Within r2SCAN, GaZnCo2 (P4/mmm, tetragonal) is found to have a plasma frequency ωp of 3.96 eV, a r.m.s. Fermi speed of 3.73 ×10⁵ m/s, a bulk resistivity × electron mean free path of 12.3 ×10⁻¹⁶ Ω m², a smallest principal plasma frequency of 3.82 eV, a highest plasma frequency ωp in any direction of 4.03 eV and a ρλ product along the best axis of 11.9 ×10⁻¹⁶ Ω m².

Mg5Rh3 (Cmmm) was studied in r2SCAN, where its intensity reflection coefficient at 450 nm equals 50 %, its intensity reflection coefficient at 550 nm equals 60 %, its intensity reflection coefficient at 633 nm equals 63 % and its intensity reflection coefficient at 650 nm equals 63 %.

Within r2SCAN, Hf4CoPdP2 (Pm) is found to have an electronic density of states N(EF) with SO coupling of 0.51 per eV per atom.

YPtZn2 (Cmcm) was studied in r2SCAN, where its mean Y Bader volume equals 15.3 Å³, its mean Pt Bader volume equals 25.1 Å³ and its mean Zn Bader volume equals 16.1 Å³.